* reaction Ir(MeCp)(cod)* → Ir(MeCp)* + cod* on Ir(211), cod: 1,5-cyclooctadiene: harmonic transition-state theory on optB88-vdW//rev-vdW-DF2 (remark: the same calculation in rev-vdW-DF2 missed its lab check on barriers; an adsorbate's ring lies on the surface, and has nearly left its metal; DFT didn't follow the whole path; an earlier saddle may be higher) log₁₀ of the forward rate constant k_f (s⁻¹) at 200 °C 5.2, log₁₀ of the forward rate constant k_f (s⁻¹) at 300 °C 6.7, log₁₀ of the forward rate constant k_f (s⁻¹) at 400 °C 7.7